DFT results

When alpha-quartz SiO2 (P3221) is calculated with DFT-HSE06 (remark: doubtful: it includes the strain energy of another functional's geometry), the ΔE (vs. I41/amd phase) is -13.36 meV per atom.